PBE+rVV10L gives TiMoN2 (space group P63/mmc) (under biaxial strain of +2% in the (0001) plane, other dimensions fixed) a density of states within about 0.2 eV of the Fermi level of 0.450 states/eV per atom.
GGA-PBEsol predicts that LiCdAuSn (space group F-43m) (at the lattice parameters of LiMgAuSn) has a density of states within about 0.2 eV of the Fermi level of 0.232 states/eV per atom and a mean Fermi velocity of 10.49 10⁵ m/s.